compound, space group, functional, theoretical E_gap [eV]
CdS3Zn2, "P3m1, No. 156", GW (G0W0@PBE), 2.43
Hg4SeTe3, "I-42m, No. 121", hybrid DFT (HSE06), 0.00